{"compound": "sapphire (aluminium oxide)", "system": "Ca–Hf defect pair (Ca_Al–Hf_Al), charge +2, spin 1, about C1 symmetry, nucleus: O with 4 Al at 1.87 to 2.20 Å and 1 O at 2.14 Å, with the most spin", "method": "DFT-HSE06", "smallest-magnitude principal value of the ¹⁷O hyperfine tensor [MHz]": 14.7, "¹⁷O principal hyperfine coupling constant (middle by magnitude) [MHz]": 14.8, "¹⁷O principal hyperfine coupling constant (largest in magnitude) [MHz]": -114, "core-polarization contribution to the ¹⁷O isotropic hyperfine coupling constant [MHz]": 36.2}
{"compound": "monoclinic HfO2", "space_group": "P21/c", "system": "Zr on Hf's site next to interstitial O, charge -1, spin 1/2, about C1 symmetry, nucleus: O with 3 Hf at 2.05 to 2.10 Å, 4.44 Å from the atom with the most spin", "method": "DFT-HSE06", "remark": "this charge is never the stable one", "smallest-magnitude principal value of the ¹⁷O hyperfine tensor [MHz]": -1.95, "¹⁷O principal hyperfine coupling constant (middle by magnitude) [MHz]": -2.10, "¹⁷O principal hyperfine coupling constant (largest in magnitude) [MHz]": -11.1, "core-polarization contribution to the ¹⁷O isotropic hyperfine coupling constant [MHz]": 2.36}